Simulation summary

- amorphous SiO2 with 4.1×10¹⁴ OH/cm², reaction Ru(chd)(CO)3 → Ru(chd)(CO)2* + CO (Ru(chd)(CO)3 = tricarbonyl(1,3-cyclohexadiene)ruthenium) at a full inhibitor layer of bis(dimethylamino)dimethylsilane (bound by SiMe2(NMe2)2 + H* → SiC4H12N* + C2H7N; 2.1 per nm²), surface cell area 1.45 nm², p = 10 Pa: transition-state theory on r2SCAN+rVV10 (remark: not checked against measurements; one patch of a glass that a learned potential made; the slab has a lower form; with estimated vibrations) log10 of the net rate per site in s⁻¹, ignoring competing reactions (150 °C) -18.7, log10 of the net rate per site in s⁻¹, ignoring competing reactions (250 °C) -15.2, log10 of the net rate per site in s⁻¹, ignoring competing reactions (350 °C) -12.7
- amorphous Al2O3 with 7.2×10¹⁴ OH/cm², reaction [C4H9O3P]H* + MoF6 → [C4H9O3P]MoF5* + HF at a full inhibitor layer of butylphosphonic acid (bound by BuPO3H2 + OH* → PC4H10O3* + H2O; 5.4 per nm²), less one molecule per cell,, surface cell area 1.11 nm², p = 10 Pa: transition-state theory on optB88-vdW//r2SCAN+rVV10 (remark: not checked against measurements; from a constrained structure, not a true saddle; one patch of a glass that a learned potential made; the reference layer relaxed to a lower form; the slab has a lower form; with estimated vibrations) log10 of the net rate per site in s⁻¹, ignoring competing reactions (250 °C) 0.5, log10 of the net rate per site in s⁻¹, ignoring competing reactions (400 °C) 0.0, log10 of the net rate per site in s⁻¹, ignoring competing reactions (550 °C) -0.2